{"formula": "low quartz (SiO2)", "xc": "r2SCAN", "remark": "doubtful: the differences between the cells may be largely numerical noise or rounding", "directional harmonic mean hole mass ⟨1/mh*⟩⁻¹ [m_0]": 3.266}
{"formula": "AlScN2", "sg": "P3m1", "case": "5 GPa", "xc": "PBE", "directional harmonic mean hole mass ⟨1/mh*⟩⁻¹ [m_0]": 2.147}
{"formula": "Ga2Al2P3As", "sg": "Pm", "case": "uniaxially strained by -0.8% along [100]", "xc": "r2SCAN+D4", "directional harmonic mean hole mass ⟨1/mh*⟩⁻¹ [m_0]": 0.333}
{"formula": "tetragonal ZrO2", "case": "under biaxial strain of -2.4% in the (110) plane", "xc": "BLYP", "remark": "doubtful", "directional harmonic mean hole mass ⟨1/mh*⟩⁻¹ [m_0]": 1.466}
{"formula": "TiO2-II", "sg": "Pbcn", "case": "+2% axial strain along [010] at fixed cross-section", "xc": "vdW-DF-cx", "directional harmonic mean hole mass ⟨1/mh*⟩⁻¹ [m_0]": 1.147, "expt.": "unstrained TiO2 (anatase, I41/amd): hole mass 0.8 m_e (298 K)"}
{"formula": "beta-P4S5", "xc": "r2SCAN+D3(BJ)", "remark": "doubtful", "directional harmonic mean hole mass ⟨1/mh*⟩⁻¹ [m_0]": 1.545}
{"formula": "Zr3La2Na2O10", "sg": "I4/mmm", "case": "2 GPa", "xc": "PBEsol", "directional harmonic mean hole mass ⟨1/mh*⟩⁻¹ [m_0]": 1.328}
{"formula": "MgCdZn2Si2O8", "sg": "C2", "xc": "r2SCAN", "remark": "doubtful", "directional harmonic mean hole mass ⟨1/mh*⟩⁻¹ [m_0]": 2.797}
{"formula": "Ga2PAs", "sg": "P-4m2", "xc": "PBEsol", "directional harmonic mean hole mass ⟨1/mh*⟩⁻¹ [m_0]": 0.143, "modulus of rigidity (Hill average) [GPa]": 48.03, "Young's modulus E in the Hill approximation [GPa]": 119.3, "elastic tensor component C11 [GPa]": 149.9, "elastic tensor component C12 [GPa]": 26.61}
{"formula": "HfGa2BaO6", "sg": "I-42m", "xc": "PBE", "directional harmonic mean hole mass ⟨1/mh*⟩⁻¹ [m_0]": 1.024}
{"formula": "SnGeO4", "sg": "P2/c", "case": "under biaxial strain of -2% in the (001) plane", "xc": "WC", "remark": "doubtful", "directional harmonic mean hole mass ⟨1/mh*⟩⁻¹ [m_0]": 0.775}
{"formula": "TiHfSr2O6", "sg": "I4/m", "xc": "PBE", "remark": "doubtful", "directional harmonic mean hole mass ⟨1/mh*⟩⁻¹ [m_0]": 1.690}
{"formula": "Sn3Ge3N8", "sg": "Pm", "case": "under biaxial strain of -0.75% in the (001) plane", "xc": "PBEsol", "remark": "doubtful", "directional harmonic mean hole mass ⟨1/mh*⟩⁻¹ [m_0]": 1.952}
{"formula": "PbMg2", "sg": "Fm-3m", "case": "4 GPa", "xc": "r2SCAN", "remark": "doubtful: the gap is so narrow that the bands may be inverted", "directional harmonic mean hole mass ⟨1/mh*⟩⁻¹ [m_0]": 0.119, "expt.": "PbMg2 (Fm-3m) at ambient pressure: hole mass 0.35 m_e"}
{"formula": "GeSi2O6", "sg": "C222", "case": "12 GPa", "xc": "PBE", "remark": "doubtful", "directional harmonic mean hole mass ⟨1/mh*⟩⁻¹ [m_0]": 2.247}
{"formula": "Pb2GeS3", "sg": "P-3m1", "xc": "PBE", "remark": "doubtful: the gap is so narrow that the bands may be inverted", "directional harmonic mean hole mass ⟨1/mh*⟩⁻¹ [m_0]": 0.106}
{"formula": "monoclinic HfO2", "sg": "P21/c", "case": "-2.25% biaxial strain in the (001) plane, other dimensions held", "xc": "vdW-DF-cx", "remark": "doubtful", "directional harmonic mean hole mass ⟨1/mh*⟩⁻¹ [m_0]": 3.506}
{"formula": "GaBe2N2Cl", "sg": "P-6m2", "case": "lattice fixed to that of Be2LuN2Cl", "xc": "PBE", "remark": "doubtful", "directional harmonic mean hole mass ⟨1/mh*⟩⁻¹ [m_0]": 0.888}
{"formula": "Ag6SiCrO8", "sg": "R3", "xc": "PBEsol+U", "remark": "doubtful: it relaxed to a cell whose proportions differ from the given one's by over 8%", "directional harmonic mean hole mass ⟨1/mh*⟩⁻¹ [m_0]": 1.887}
{"formula": "TaBiSr2O6", "sg": "Pmm2", "xc": "PBE", "remark": "doubtful", "directional harmonic mean hole mass ⟨1/mh*⟩⁻¹ [m_0]": 1.046}
{"formula": "In2GaAlO6", "sg": "R3", "xc": "PBE", "remark": "doubtful", "directional harmonic mean hole mass ⟨1/mh*⟩⁻¹ [m_0]": 1.991}
{"formula": "Sb2O3", "sg": "Fdd2", "case": "on the lattice of Au2O3", "xc": "PBE+D4", "directional harmonic mean hole mass ⟨1/mh*⟩⁻¹ [m_0]": 0.385}
{"formula": "CdPbBr4", "case": "atomically thin sheet, +1% in-plane biaxial strain", "xc": "GLLB-SC", "directional harmonic mean hole mass ⟨1/mh*⟩⁻¹ [m_0]": 1.259}
{"formula": "SrBaF2Cl2", "sg": "Imma", "case": "uniaxially strained by +0.5% along [010]", "xc": "PBE+D3(BJ)", "directional harmonic mean hole mass ⟨1/mh*⟩⁻¹ [m_0]": 1.440, "strain energy per atom [meV per atom]": 0.096, "applied uniaxial stress (σ > 0 for tension) [GPa]": 0.277}
{"formula": "CdBr2", "case": "atomically thin sheet, lattice fixed to that of CdCl2", "xc": "PBEsol", "directional harmonic mean hole mass ⟨1/mh*⟩⁻¹ [m_0]": 0.628}
{"formula": "Mo2W2S3Se5", "sg": "Pm", "case": "under biaxial strain of -2.4% in the (001) plane", "xc": "PBE+D3(BJ)", "directional harmonic mean hole mass ⟨1/mh*⟩⁻¹ [m_0]": 1.051, "strain energy per atom [meV per atom]": 17.91, "average of the two in-plane principal stresses (tension taken as positive) [GPa]": -6.481}
{"formula": "Mg2Zn2Si4P3N5", "sg": "P1", "case": "+2% uniaxial strain along [100], other dimensions held", "xc": "PBE", "remark": "doubtful", "directional harmonic mean hole mass ⟨1/mh*⟩⁻¹ [m_0]": 2.412}
{"formula": "Ba2ZrTiO6", "sg": "Fm-3m", "case": "+0.5% uniaxial strain along [110]", "xc": "r2SCAN", "remark": "doubtful", "directional harmonic mean hole mass ⟨1/mh*⟩⁻¹ [m_0]": 1.244}
{"formula": "Ga3InP4", "sg": "P3m1", "xc": "TPSS", "directional harmonic mean hole mass ⟨1/mh*⟩⁻¹ [m_0]": 0.269}
{"formula": "YSc2InN4", "sg": "Cm", "xc": "PBEsol", "directional harmonic mean hole mass ⟨1/mh*⟩⁻¹ [m_0]": 0.414}
{"formula": "AlInO3", "sg": "P6_3/mmc", "case": "+2% equibiaxial strain in (0001), other strain components zero", "xc": "PBEsol", "directional harmonic mean hole mass ⟨1/mh*⟩⁻¹ [m_0]": 1.420, "strain energy per atom [meV per atom]": 11.61, "average of the two in-plane principal stresses (tension taken as positive) [GPa]": 8.122}
{"formula": "8H-SiC", "sg": "P63mc", "case": "+0.75% uniaxial strain along [11-20]", "xc": "r2SCAN", "directional harmonic mean hole mass ⟨1/mh*⟩⁻¹ [m_0]": 0.614, "expt.": "unstrained SiC (alpha, wurtzite, P63mc): hole mass 1 m_e (300 K)"}